Calculated properties

We ran HSE06+SOC on the Zn₀.₉₃₇₅Cd₀.₀₆₂₅S₀.₂₅Se₀.₇₅/InₓAl₁₋ₓP (x = 0.25) heterojunction grown on Ge(110) (remark: this method failed a lab check: barrier for electrons) and found that its CBO (second layer relative to the first layer) is 0.128 eV.
We ran r²SCAN+rVV10 with HSE06 band edges on GaS monolayer contacted by Ca₂N (remark: this method failed a lab check: a barrier's change between two contacts, against spectra) and found that its Ec − EF at the interface is 0.292 eV and its EF − Ev at the interface is 2.98 eV.